* Hf4MgN5 [I4/m]: r2SCAN+rVV10 shear modulus G 187 GPa, Young's modulus 453 GPa
* LaRbO2 [R-3m]: r2SCAN meta-GGA net spin moment 0.00 Bohr magnetons per atom
* (10-10) hexagonal Al4SiC4 surface: r2SCAN meta-GGA surface formation energy 1.83 J m-2
* Zn2GeTe4 [I-42m]: r2SCAN+rVV10 calculated smallest direct band-gap energy E_g,dir 1.19 eV
* Pt3Ca2O8 [R-3m]: r2SCAN meta-GGA r2SCAN-calculated ε_inf 5.20
* Ag12Cs2Te7 [P-3]: HSE06 hybrid DFT calculated smallest direct band-gap energy E_g,dir 0.99 eV
* SnAl2O4 [Ama2]: r2SCAN meta-GGA self-trapped electron level depth 2.14 eV, energy gain on self-trapping of an excess electron 0.61 eV
* (001) Sn8Fe7NiCu16Se32 surface [Cm]: r2SCAN meta-GGA (remark: may be polar) surface formation energy 0.63 J m-2
* (201) ordered MgSe0.5S0.5 surface [P-4m2]: r2SCAN meta-GGA surface formation energy 0.77 J m-2
* 6H-perovskite Ir2ScBa3O9: r2SCAN meta-GGA density 7.92 g/cm3, formation energy with respect to competing phases -1 meV/atom, atomisation energy per atom 5.69 eV/atom, total DOS at the Fermi energy 0.32 per eV per atom
* (0001) palmierite-type strontium phosphate surface: HSE06, as a correction to r2SCAN ionization energy (HSE06) 5.38 eV, HSE06 electron affinity -2.06 eV
* marcasite-type osmium diphosphide: the study of doping limits (r2SCAN+rVV10, against HSE06's band edges) n-type dopability limit below the conduction-band minimum (CBM) -1.18 eV, E_F − E_V at the p-type doping limit -0.54 eV, min(n-type doping limit below CBM, p-type doping limit above VBM) -1.18 eV